## a-In-Zn-O (cation ratio In:Zn = 1:2), O atom (bonded to 1 In and 3 Zn; 3.30 Å from the defect) at an O vacancy with one H 2.9 Å away (charge -1; as H on metal; the missing O was bonded to 1 In and 3 Zn; the metals nearest to the vacant site are Zn at 1.5 Å, Zn at 1.6 Å, Zn at 1.9 Å, In at 2.7 Å and In at 2.9 Å)
HSE06 on r²SCAN geometries results
remark: such values missed their lab check; a learned potential made the glass; metals trap two of the electrons, and in HSE06 such forms are almost never as stable as charge +1
¹⁷O QCC (C_Q): -2.05 MHz

## amorphous In-Ga-Zn oxide (In:Ga:Zn = 1:3:6), O atom (bonded to 4 Zn; 3.44 Å from the defect) at an O vacancy (charge 0; the missing O was bonded to 1 Ga and 3 Zn; nearest metals Zn at 1.4 Å, Ga at 1.6 Å, Zn at 2.4 Å, Zn at 2.6 Å and Zn at 3.3 Å)
r2SCAN meta-GGA results
remark: such values missed their lab check; a learned potential made the glass; includes a lasting rearrangement of the glass
¹⁷O QCC (C_Q): -1.80 MHz
quadrupolar asymmetry: 0.87

## amorphous indium gallium zinc oxide with an atomic ratio of In:Ga:Zn = 1:1:2, O atom (bonded to 2 In and 2 Zn at 1.90 to 2.29 Å), sample 8, generated by quenching, no defect introduced
r²SCAN with semicore states results
remark: such values missed their lab check; a learned potential made the glass
¹⁷O QCC (C_Q): 2.07 MHz

## amorphous In-Ga-Zn oxide (In:Ga:Zn = 1:3:2), O atom (bonded to 2 Ga and 1 Zn; 3.69 Å from the defect) at interstitial H (charge -1; as a hydroxyl; nearest metals Ga at 2.4 Å, Zn at 2.4 Å, In at 2.7 Å, Ga at 3.0 Å and Ga at 3.0 Å)
LAK on r²SCAN geometries results
remark: such values missed their lab check; a learned potential made the glass; metals trap two of the electrons, and in HSE06 such forms are almost never as stable as charge +1
¹⁷O QCC (C_Q): 4.72 MHz

## amorphous indium gallium zinc oxide with an atomic ratio of In:Ga:Zn = 1:1:4, O atom (bonded to 1 In, 1 Ga and 2 Zn; 2.47 Å from the defect) at an O vacancy holding one H (charge +1; as H on metal; the missing O was bonded to 2 Ga and 2 Zn; nearest metals Ga at 1.8 Å, Ga at 1.9 Å, Zn at 2.5 Å, Zn at 2.7 Å and Zn at 3.3 Å)
r2SCAN meta-GGA results
remark: such values missed their lab check; a learned potential made the glass; includes a lasting rearrangement of the glass
¹⁷O QCC (C_Q): -2.63 MHz
quadrupolar asymmetry: 0.83

## a-In2O3, O atom (bonded to 4 In at 2.06 to 2.33 Å), sample 6, generated by quenching, no defect introduced
r²SCAN with semicore states results
remark: such values missed their lab check; a learned potential made the glass
¹⁷O QCC (C_Q): -2.41 MHz

## a-Ga-Zn-O (cation ratio Ga:Zn = 1:1), O atom (bonded to 3 Ga; 2.82 Å from the defect) at interstitial H (charge -1; as a hydroxyl; nearest metals Ga at 2.3 Å, Zn at 2.4 Å, Zn at 2.6 Å, Zn at 2.7 Å and Zn at 2.9 Å)
HSE06 on r²SCAN geometries results
remark: such values missed their lab check; a learned potential made the glass; metals trap two of the electrons
¹⁷O QCC (C_Q): 6.28 MHz

## amorphous Ga-Zn oxide (Ga:Zn = 1:2), O atom (bonded to 1 Ga and 2 Zn; 2.61 Å from the defect) at interstitial H (charge -1; as a hydroxyl; nearest metals Zn at 2.4 Å, Zn at 2.4 Å, Ga at 2.5 Å, Zn at 2.9 Å and Zn at 3.1 Å)
LAK on r²SCAN geometries results
remark: such values missed their lab check; a learned potential made the glass; metals trap two of the electrons, and in HSE06 such forms are almost never as stable as charge +1; includes a lasting rearrangement of the glass
¹⁷O QCC (C_Q): 4.75 MHz